compound & symmetry & case & theory & remark & result \\
\hline
trigonal Cd2MnS3 & P3m1 & - & DFT (PBEsol) & not the ground state & calculated gap between filled and empty levels 0.182 eV \\
In5As4Sb & Cm & - & WC & - & calculated gap between filled and empty levels 0.000 eV \\
WSn2 & P6222 & Sb substituting for Sn, 16.7% Sb & DFT (r2SCAN) & - & calculated gap between filled and empty levels 0.000 eV \\
rhombohedral ordered Ge0.75Si0.25 & R-3m & +1% biaxial epitaxial strain on (0001), i.e. {111} referred to the cubic parent cell & DFT (PBEsol) & - & calculated gap between filled and empty levels 0.000 eV \\
trigonal In2AlN3 & P3m1 & O_N center (site 1 of 6), 1/18 substitution & DFT (LDA) & - & calculated gap between filled and empty levels 0.000 eV \\
monoclinic ordered Sn0.8Ge0.2Se0.2Te0.8 & Cm & - & DFT (LDA) & - & calculated gap between filled and empty levels 0.156 eV \\
trigonal ordered Ge0.875Si0.125 & P3m1 & neutral Vac_Ge center (site 5 of 7), calculated in a cell of 32 atoms & GFN1-xTB (tight binding) & - & calculated gap between filled and empty levels 0.000 eV \\
orthorhombic TiPN3 & Amm2 & C_N center (next to 1 P), 1/18 substitution & RPBE & - & calculated gap between filled and empty levels 0.187 eV \\
monoclinic ordered NbAs0.5P0.5 & Pc & - & DFT (PBE) & - & calculated gap between filled and empty levels 0.028 eV \\
trigonal ordered WS0.5Se0.5Te & P3m1 & neutral Vac_W center (next to 3 S and 3 Te), calculated in a cell of 24 atoms & HSE03 & - & calculated gap between filled and empty levels 0.000 eV \\
W2Mo2Se7Te & P3m1 & neutral Se-on-Mo antisite (next to 6 Se), 36-atom cell & DFT (LDA) & - & calculated gap between filled and empty levels 0.000 eV \\
hexagonal CdTe & - & Bi_Te center, 25% Bi doping, -3% biaxial strain in the (0001) plane & DFT (PBE) & - & calculated gap between filled and empty levels 0.000 eV \\
monoclinic ordered Sn1.5Ge0.5SiN4 & Pm & C_N center (site 2 of 8), with 12.5% carbon & DFT (PBEsol) & - & calculated gap between filled and empty levels 0.000 eV; calculated widest gap near the Fermi level 0.293 eV \\
LaAlSi & I41md & neutral Al-on-La antisite, 30-atom cell & DFT (PBEsol) & - & calculated gap between filled and empty levels 0.000 eV \\
monoclinic TeSe & C2 & - & DFT (LDA) & - & calculated gap between filled and empty levels 0.056 eV \\
Ga2AlAs2Sb & P3m1 & - & DFT (LDA) & - & calculated gap between filled and empty levels 0.000 eV \\
monoclinic TiSn3S7Se & Cm & Al_Sn center (next to 6 S), 1/6 substitution & DFT (PBEsol) & - & calculated gap between filled and empty levels 0.000 eV \\
NbSSe & - & 2D sheet & vdW-DF-cx & - & calculated gap between filled and empty levels 0.000 eV \\
Li2ZnGeO4 & Pc & N substituting for O (site 3 of 4), 12.5% N & HSE06@PBE & - & calculated gap between filled and empty levels 2.182 eV; net spin moment of the cell 1 μB; largest spin moment on one atom 0.278 μB \\
monoclinic NaMgBO3 & C2/c & Si_B center, 1/6 substitution & PBE+D3 & - & calculated gap between filled and empty levels 1.219 eV \\
trigonal InGa3Al2N6 & P3m1 & Ge_N center (site 3 of 6), 1/18 substitution & HSE06+D3(BJ) & - & calculated gap between filled and empty levels 0.000 eV \\
hexagonal InGaO3 & - & Ge_In center, with 16.7% germanium & DFT (PBE) & - & calculated gap between filled and empty levels 0.000 eV \\
In2Al2AsSb3 & Pm & Te substituting for As (site 1 of 2), 1 in 4 & DFT (PBEsol) & - & calculated gap between filled and empty levels 0.000 eV \\
rhombohedral ordered SnSe0.5Te0.5 & R-3m & As_Se center, with 25% arsenic & DFT (PBEsol) & - & calculated gap between filled and empty levels 0.000 eV \\
2H-MoSSe & - & neutral Vac_Se center, 24-atom simulation cell, +1.5% equibiaxial strain parallel to (0001) & PBE+D3(BJ) & - & calculated gap between filled and empty levels 0.019 eV \\
CaCdGeP2 & P63mc & - & PBE+D3 & - & calculated gap between filled and empty levels 0.035 eV \\
orthorhombic ordered Ge0.25Si0.75 & Pmma & neutral Vac_Ge center, calculated in a cell of 32 atoms & DFT (PBEsol) & - & calculated gap between filled and empty levels 0.000 eV \\
rhombohedral ordered In0.25Ga0.5Al0.25As & R3m & neutral Ga_i center, calculated in a cell of 32 atoms & DFT (r2SCAN) & - & calculated gap between filled and empty levels 0.000 eV \\
trigonal Sn3SSe5 & P3m1 & neutral Vac_Se center (site 5 of 5), calculated in a cell of 36 atoms & vdW-DF-cx & - & calculated gap between filled and empty levels 0.169 eV \\
trigonal In2GaSbAs2 & P3m1 & neutral Ga_In center (site 1 of 4), calculated in a cell of 48 atoms & hybrid DFT (HSE06) & - & calculated gap between filled and empty levels 0.000 eV \\
In2AlAsSb2 & Imm2 & Se substituting for Sb (next to 4 In), under -4.5% of biaxial strain in the (001) plane ({001} on the underlying tetragonal axes), 25% Se & WC & - & calculated gap between filled and empty levels 0.000 eV \\
NbSe2 & - & neutral Nb_Se center in a sheet, calculated in a cell of 36 atoms & DFT (PBE) & - & calculated gap between filled and empty levels 0.000 eV \\